Computed values

Task: estimate the DFT (PBEsol) result for TiPtAl₂ (P4/mmm).
Answer: bulk modulus B_0 150 GPa

Task: estimate the SevenNet-0 (machine-learned potential) result for CeZnIn (P6₃/mmc).
Answer: average volume per atom 23.4 Å³ per atom

Task: estimate the PET-OMat-S (machine-learned potential) result for MgPbSSe (R3m).
Answer: Voigt–Reuss–Hill shear modulus 29.29 GPa, Hill Young's modulus E_H 74.76 GPa, single-crystal elastic constant C11 88.04 GPa, single-crystal elastic constant C12 36.15 GPa, single-crystal elastic constant C13 39.03 GPa and single-crystal elastic constant C33 97.34 GPa

Task: estimate the HSE06 hybrid DFT result for Li₂PbSnS₂Se₂ (P2).
Answer: cell length a 6.810 Å, lattice parameter b 6.866 Å, c-axis length 8.221 Å, mass density 4.855 g/cm³, average distance from each atom to its closest neighbor 2.507 Å and conventional unit cell angle β 90.19 degrees

Task: estimate the G0W0+BSE result for ScBN₂ (P3m1).
Answer: refractive index at 589 nm including excitonic effects 2.957

Task: estimate the GLLB-SC result for In2S3 (R-3c) (+3.6% shear strain between [11-20] and [1-100]) (remark: doubtful).
Answer: hole effective mass (harmonic mean over directions) 0.719 mₑ

Q: What does DFT (PBEsol) give for a sheet of CdSnSeTe (-1% biaxial strain in its plane) (remark: doubtful)?
A: The conduction band minimum below the vacuum level is 4.50 eV.

Q: What does r2SCAN meta-GGA give for PdSiTe (Pca21) (+3% biaxial strain in the (100) plane) (remark: doubtful: the average over energy may be far from the value at the Fermi level itself, and can even change the other way)?
A: The near-Fermi-level density of states (DOS, window half-width ≈ 0.4 eV) is 0.203 states/eV per atom.

Q: What does PET-OMat-S (machine-learned potential) give for TaV₃Co₄Si₄ (Pm) (remark: without LO-TO splitting)?
A: The highest phonon wavenumber at q = 0 (without LO–TO splitting) is 455 cm⁻¹.

Task: estimate the DFT (PBEsol) result for In₅AlP₄Sb₂ (P3m1) (lattice parameters set to In₅AlAs₄Sb₂ values).
Answer: single-crystal elastic constant C44 23.56 GPa, Poisson's ratio from the Hill-averaged bulk and shear moduli 0.237, polycrystalline longitudinal sound velocity 4.088 km/s, aggregate shear-wave velocity V_S 2.401 km/s and Debye temperature from elastic wave velocities 257.0 K

Q: What does DFT-LDA give for ZrPtS₄ (P1̄)?
A: The hole effective mass (harmonic mean over directions) is 0.856 mₑ.

Q: What does B3PW91 give for BaSrSnS₄ (I4mm)?
A: The calculated E_g is 1.51 eV.

Task: estimate the DD-r2SCANH result for TeSe₃O (P1).
Answer: calculated E_g 1.63 eV

Task: estimate the HSE06 hybrid DFT result for MgCdC₂O₆ (R3̄) (lattice parameters set to MgFeC₂O₆ values).
Answer: calculated minimum direct band gap 7.000 eV

Task: estimate the DFT-LDA result for In₄NPSb₂ (R3m).
Answer: average volume per atom 26.6 Å³ per atom

Task: estimate the MS1 result for La3NbO7 (Cmcm) (+2.4% shear strain between [001] and [100]).
Answer: calculated minimum direct band gap 3.538 eV